harmonic transition-state theory on RPBE//rev-vdW-DF2 predicts that the elementary step CH2NH2* → CH2NH* + H* on the Si-terminated (011) surface of IrSi (axes b < a < c) has a log10(kf/s⁻¹) at 200 °C of 4.0, a log10(kf/s⁻¹) at 300 °C of 5.6, a log10(kf/s⁻¹) at 400 °C of 6.7 and a log10 of the reverse rate constant in s⁻¹ at 300 °C, per site at unit coverages of 6.0.
harmonic transition-state theory on r2SCAN+rVV10//rev-vdW-DF2 predicts that the step in which adsorbed CH2CN and adsorbed O react to give adsorbed CHCN and adsorbed OH on Mo(110) (remark: the same calculation in rev-vdW-DF2 missed its lab check on barriers) has a base-10 logarithm of the per-site forward rate constant in s⁻¹ at 200 °C and unit coverages of -4.0, a base-10 logarithm of the per-site forward rate constant in s⁻¹ at 300 °C and unit coverages of -1.0, a base-10 logarithm of the per-site forward rate constant in s⁻¹ at 400 °C and unit coverages of 1.1 and a log10 of the reverse rate constant in s⁻¹ at 300 °C, per site at unit coverages of 5.7.
harmonic transition-state theory on RPBE//rev-vdW-DF2 predicts that the reaction SiIOCH(CH3)2* → SiOCH(CH3)2* + I* on Si-terminated C54-TiSi2(111) (remark: no saddle, as the path falls straight to the products) has a log10(kf/s⁻¹) at 200 °C of 6.3, a log10(kf/s⁻¹) at 300 °C of 7.4, a log10(kf/s⁻¹) at 400 °C of 8.1 and a log10 of the reverse rate constant in s⁻¹ at 300 °C, per site at unit coverages of 8.2.
harmonic transition-state theory on RPBE//rev-vdW-DF2 gives the reaction AlCpI* → Al(Cp)* + I* on Al-terminated γ-TiAl(110) a log10(kf/s⁻¹) at 200 °C of 11.5, a log10(kf/s⁻¹) at 300 °C of 11.7, a log10(kf/s⁻¹) at 400 °C of 11.8 and a log10 of the reverse rate constant in s⁻¹ at 300 °C, per site at unit coverages of 10.6.
harmonic transition-state theory on r2SCAN+rVV10//rev-vdW-DF2 predicts that the reaction Ru(CH2CHCHCH2)(PhEt)* → Ru(CH2CHCHCH)(PhEt)* + H* on Ru(0001) precovered with 3.8 NH per nm² (1.59 nm² cell, PhEt: ethylbenzene) (remark: the same calculation in rev-vdW-DF2 missed its lab check on clean surfaces' barriers; may be too fast, as any rise to the separated fragments isn't counted) has a log10(kf/s⁻¹) at 200 °C of 11.3, a log10(kf/s⁻¹) at 300 °C of 11.6, a log10(kf/s⁻¹) at 400 °C of 11.8 and a log10 γ (reaction probability per gas-phase collision with the surface, no blocking by the layer, 300 °C) of 0.0.
harmonic transition-state theory on optB88-vdW//rev-vdW-DF2 gives the reaction Ti(N(CH3)2)2Cl2* → Ti(N(CH3)2)2Cl* + Cl* on N/Ti-terminated TiN(100) (remark: the same calculation in rev-vdW-DF2 missed its lab check on barriers) a log10(kf/s⁻¹) at 200 °C of 1.9, a log10(kf/s⁻¹) at 300 °C of 3.9, a log10(kf/s⁻¹) at 400 °C of 5.4, a log10 of the reverse rate constant in s⁻¹ at 300 °C, per site at unit coverages of 10.1 and a log10 of the reaction probability per gas-surface collision at 300 °C of 0.0.
harmonic transition-state theory on RPBE//rev-vdW-DF2 gives the H-transfer step from adsorbed N2H4 to the Cu(111) surface, N2H4* → NH2NH* + H* a log10(kf/s⁻¹) at 200 °C of -2.0, a log10(kf/s⁻¹) at 300 °C of 0.4, a log10(kf/s⁻¹) at 400 °C of 2.2, a log10 of the reverse rate constant in s⁻¹ at 300 °C, per site at unit coverages of 4.6 and a log10 of the reaction probability per gas-surface collision at 300 °C of -14.1.
harmonic transition-state theory on optB88-vdW//rev-vdW-DF2 gives the reaction Al(CH3)3* + TiBr4* → Al(CH3)3Br* + TiBr3* on Al-terminated Al3Ti(110) (remark: the same calculation in rev-vdW-DF2 missed its lab check on barriers; the program warned about an electronic state) a base-10 logarithm of the per-site forward rate constant in s⁻¹ at 200 °C and unit coverages of 2.3, a base-10 logarithm of the per-site forward rate constant in s⁻¹ at 300 °C and unit coverages of 4.2, a base-10 logarithm of the per-site forward rate constant in s⁻¹ at 400 °C and unit coverages of 5.5 and a log10 of the reverse rate constant in s⁻¹ at 300 °C, per site at unit coverages of 5.3.
harmonic transition-state theory on rev-vdW-DF2 predicts that the Ir(CH2CHCH2)3* fragmentation step giving Ir(CH2CHCH2)2* + CH2CHCH2* on an Ir(211) slab (remark: this method missed its lab check on barriers) has a log10(kf/s⁻¹) at 200 °C of 11.0, a log10(kf/s⁻¹) at 300 °C of 11.4, a log10(kf/s⁻¹) at 400 °C of 11.6, a log10 of the reverse rate constant in s⁻¹ at 300 °C, per site at unit coverages of -2.5 and a log10 of the reaction probability per gas-surface collision at 300 °C of 0.0.
harmonic transition-state theory on r2SCAN+rVV10//rev-vdW-DF2 predicts that the reaction dmap* → CH3N(CH3)CH2C(CH3)O* + H* on Ni(111) (dmap: 1-dimethylamino-2-propoxide) (remark: the same calculation in rev-vdW-DF2 missed its lab check on barriers) has a log10(kf/s⁻¹) at 200 °C of 4.2, a log10(kf/s⁻¹) at 300 °C of 5.8, a log10(kf/s⁻¹) at 400 °C of 7.0 and a log10 of the reverse rate constant in s⁻¹ at 300 °C, per site at unit coverages of 7.1.
harmonic transition-state theory on r2SCAN+rVV10//rev-vdW-DF2 predicts that the reaction SiCl2OH* → SiCl2* + OH* on Mo/Si-terminated tetragonal MoSi2(110) (remark: the same calculation in rev-vdW-DF2 missed its lab check on barriers) has a log10(kf/s⁻¹) at 200 °C of 5.9, a log10(kf/s⁻¹) at 300 °C of 7.0, a log10(kf/s⁻¹) at 400 °C of 7.8 and a log10 of the reverse rate constant in s⁻¹ at 300 °C, per site at unit coverages of 11.5.
harmonic transition-state theory on RPBE//rev-vdW-DF2 gives the reaction Al(CH3)F* → AlF* + CH3* on Rh(111) a log10(kf/s⁻¹) at 200 °C of 11.8, a log10(kf/s⁻¹) at 300 °C of 11.9, a log10(kf/s⁻¹) at 400 °C of 12.0 and a log10 of the reverse rate constant in s⁻¹ at 300 °C, per site at unit coverages of 11.6.